Simulation summary

With AM05, we obtain for Sr$_{2}$SnO$_{4}$ (strontium orthostannate) (space group No. 11) a V/N of 18.0 Å3/atom.